{"formula": "gaseous RhH(CH2CHCH2)(CH3)(CO)2", "xc": "ωB97X-D3(BJ)", "remark": "a species has a lower, rearranged form", "magnitude of the dipole moment [D]": 1.67}
{"formula": "gaseous MoCl5(OSiMe3)", "case": "name: pentachloro(trimethylsiloxo)molybdenum", "xc": "ωB97M-V without VV10//ωB97X-D3(BJ)", "permanent electric dipole moment [D]": 5.66}